DFT results

| Formula | Space group | Theory | Calculated bandgap energy [eV] |
|---|---|---|---|
| C₁₆H₄AgCl₄N₈ | No. 88 | HSE | 0.00 |
| C₁₈H₁₀F₄ | No. 2 | HSE | 3.35 |